Simulation summary

With hybrid DFT (HSE06), we obtain for P on Si's site next to interstitial F in alpha-quartz SiO2 (P3221) (charge +1, spin 1/2, about C1 symmetry, nucleus: O with 2 Si at 1.60 to 1.63 Å, 2.41 Å from the atom with the most spin) (remark: HSE06, which gave the structure, may spread the hole too far) a ¹⁷O HFC principal value Aii (lowest in magnitude) of -2.16 MHz, a ¹⁷O A-tensor eigenvalue of intermediate magnitude of -2.59 MHz, a ¹⁷O HFC principal value Aii (greatest in magnitude) of -11.4 MHz and a core-polarization contribution to the ¹⁷O isotropic hyperfine coupling constant of 2.04 MHz.

With hybrid DFT (HSE06), we obtain for Ti incorporated on the Hf sublattice in monoclinic HfO2 (P21/c, #14) (charge -1, spin 1/2, about C1 symmetry, nucleus: O with 3 Hf at 2.11 to 2.21 Å and 1 Ti at 2.19 Å, 2.19 Å from the atom with the most spin) a ¹⁷O HFC principal value Aii (lowest in magnitude) of -2.40 MHz, a ¹⁷O A-tensor eigenvalue of intermediate magnitude of 3.12 MHz, a ¹⁷O HFC principal value Aii (greatest in magnitude) of 4.02 MHz and a core-polarization contribution to the ¹⁷O isotropic hyperfine coupling constant of 0.35 MHz.

With hybrid DFT (HSE06), we obtain for Si incorporated on the Al sublattice next to H at an interstitial site in α-Al2O3 (R-3c, #167) (charge -1, spin 1/2, about C3 symmetry, nucleus: O with 4 Al at 1.85 to 1.98 Å, 3.94 Å from the atom with the most spin, mean of 3 alike) a ¹⁷O HFC principal value Aii (lowest in magnitude) of -4.17 MHz, a ¹⁷O A-tensor eigenvalue of intermediate magnitude of -4.22 MHz, a ¹⁷O HFC principal value Aii (greatest in magnitude) of -5.52 MHz and a core-polarization contribution to the ¹⁷O isotropic hyperfine coupling constant of 0.19 MHz.